{"formula": "GaH3⁻ formation from gaseous GaH3(C2H4) by electron-induced dipolar dissociation with loss of C2H4⁺", "xc": "B2GP-PLYP-D3(BJ)//ωB97X-D3(BJ)", "remark": "not checked against measurements", "thermochemical threshold energy at 0 K [eV]": 10.41}
{"formula": "SnClI⁻ + Cl dissociation channel of electron attachment to an isolated SnCl2I molecule", "xc": "PBE0-D3(BJ)//ωB97X-D3(BJ)", "remark": "not checked against measurements", "thermochemical threshold energy at 0 K [eV]": 0.28}
{"formula": "the gas-phase ion-pair formation e⁻ + GeCl2(NH2)2 → GeCl2(NH2)⁺ + NH2⁻ + e⁻", "xc": "B2GP-PLYP-D3(BJ)//ωB97X-D3(BJ)", "remark": "not checked against measurements", "thermochemical threshold energy at 0 K [eV]": 10.61}
{"formula": "the gas-phase dissociative electron attachment e⁻ + AlCpMe2 → AlMe2⁻ + Cp", "xc": "ωB97M-V//ωB97X-D3(BJ)", "remark": "not checked against measurements", "thermochemical threshold energy at 0 K [eV]": 2.59}
{"formula": "the gas-phase dissociative ionization e⁻ + Ni(NMe2) → Ni⁺ + NMe2 + 2 e⁻", "xc": "PBE0-D3(BJ)//ωB97X-D3(BJ)", "remark": "not checked against measurements; the double hybrid and the other functionals disagree", "thermochemical threshold energy at 0 K [eV]": 9.91}
{"formula": "gas-phase ion-pair formation e⁻ + Sn(NHMe)4 → Sn(NHMe)3⁻ + NHMe⁺ (rearranged) + e⁻", "xc": "ωB97M-V//ωB97X-D3(BJ)", "remark": "not checked against measurements", "thermochemical threshold energy at 0 K [eV]": 6.63}
{"formula": "IrH + O⁻ channel of DEA to gaseous Ir(O)H", "xc": "PBE0-D3(BJ)//ωB97X-D3(BJ)", "remark": "not checked against measurements", "thermochemical threshold energy at 0 K [eV]": 3.24}
{"formula": "gas-phase ion-pair formation e⁻ + SiH2(SMe2) → SiH2⁻ + Me2S⁺ + e⁻", "xc": "r²SCAN-D4//ωB97X-D3(BJ)", "remark": "not checked against measurements", "thermochemical threshold energy at 0 K [eV]": 8.35}
{"formula": "gas-phase dissociative ionization e⁻ + Ge(hmds) → Ge + hmds⁺ (rearranged) + 2 e⁻", "case": "hmds: bis(trimethylsilyl)amido", "xc": "B2GP-PLYP-D3(BJ)//ωB97X-D3(BJ)", "remark": "not checked against measurements; an atom's spin-orbit lowering may be too small", "thermochemical threshold energy at 0 K [eV]": 9.47}
{"formula": "gas-phase dissociative ionization e⁻ + TMDSO → CH3SiH(O)CH3 + SiHMe2⁺ + 2 e⁻", "case": "parent molecule: 1,1,3,3-tetramethyldisiloxane", "xc": "PBE0-D3(BJ)//ωB97X-D3(BJ)", "remark": "not checked against measurements", "thermochemical threshold energy at 0 K [eV]": 12.25}
{"formula": "gas-phase dissociative electron attachment e⁻ + TiCl3(OtBu) → TiCl3⁻ + OtBu", "xc": "ωB97M-V//ωB97X-D3(BJ)", "remark": "not checked against measurements", "thermochemical threshold energy at 0 K [eV]": 1.85}
{"formula": "the gas-phase ion-pair formation e⁻ + ZrOI2 → ZrOI⁺ + I⁻ + e⁻", "xc": "B2GP-PLYP-D3(BJ)//ωB97X-D3(BJ)", "remark": "not checked against measurements", "thermochemical threshold energy at 0 K [eV]": 7.84}
{"formula": "gas-phase ion-pair formation e⁻ + SiMe(vinyl) → Si(vinyl)⁺ + CH3⁻ + e⁻", "xc": "ωB97M-V//ωB97X-D3(BJ)", "remark": "not checked against measurements", "thermochemical threshold energy at 0 K [eV]": 9.73}
{"formula": "gas-phase dissociative electron attachment e⁻ + ZnMeBr → ZnBr⁻ + CH3", "xc": "CCSD(T)//ωB97X-D3(BJ)", "remark": "not checked against measurements", "thermochemical threshold energy at 0 K [eV]": 1.00}
{"formula": "the gas-phase dissociative ionization e⁻ + ScCl2Br → ScClBr⁺ + Cl + 2 e⁻", "xc": "ωB97M-V//ωB97X-D3(BJ)", "remark": "not checked against measurements", "thermochemical threshold energy at 0 K [eV]": 12.23}
{"formula": "dissociative (e,2e) reaction of gas-phase BClI2 leading to neutral BI2 and the Cl⁺ ion", "xc": "PBE0-D3(BJ)//ωB97X-D3(BJ)", "remark": "not checked against measurements", "thermochemical threshold energy at 0 K [eV]": 17.87}
{"formula": "dissociative electron attachment to gas-phase Si3H8 producing Si2H5⁻ and SiH3", "xc": "CCSD(T)//ωB97X-D3(BJ)", "remark": "not checked against measurements", "thermochemical threshold energy at 0 K [eV]": 1.38}
{"formula": "gas-phase ion-pair formation e⁻ + AlH3(thf) → AlH2(thf)⁺ + H⁻ + e⁻", "case": "thf: tetrahydrofuran", "xc": "PBE0-D3(BJ)//ωB97X-D3(BJ)", "remark": "not checked against measurements", "thermochemical threshold energy at 0 K [eV]": 8.03}
{"formula": "gas-phase ion-pair formation e⁻ + phenol → OPh⁺ + H⁻ + e⁻", "xc": "ωB97M-V//ωB97X-D3(BJ)", "remark": "not checked against measurements", "thermochemical threshold energy at 0 K [eV]": 11.47}
{"formula": "gas-phase dissociative electron attachment e⁻ + MgCp2 → MgCp⁻ + Cp", "xc": "PBE0-D3(BJ)//ωB97X-D3(BJ)", "remark": "not checked against measurements", "thermochemical threshold energy at 0 K [eV]": 2.42}
{"formula": "gas-phase dissociative electron attachment e⁻ + Hdmap → CH3CH(CH2)OH + NMe2⁻", "case": "parent molecule: 1-dimethylamino-2-propanol", "xc": "ωB97M-V//ωB97X-D3(BJ)", "remark": "not checked against measurements", "thermochemical threshold energy at 0 K [eV]": 2.97}
{"formula": "the gas-phase dissociative electron attachment e⁻ + PH2(CF3) → PH(CF3)⁻ + H", "xc": "r²SCAN-D4//ωB97X-D3(BJ)", "remark": "not checked against measurements", "thermochemical threshold energy at 0 K [eV]": 1.42}
{"formula": "the gas-phase dissociative ionization e⁻ + n-Si4H10 → SiH3SiH2SiH2⁺ + SiH3 + 2 e⁻", "case": "parent molecule: tetrasilane", "xc": "CCSD(T)//ωB97X-D3(BJ)", "remark": "not checked against measurements", "thermochemical threshold energy at 0 K [eV]": 10.07}
{"formula": "the gas-phase dissociative ionization e⁻ + BF2(NH3) → BF(NH3) + F⁺ + 2 e⁻", "xc": "r²SCAN-D4//ωB97X-D3(BJ)", "remark": "not checked against measurements; a ligand is only loosely held, with no true bond", "thermochemical threshold energy at 0 K [eV]": 23.50}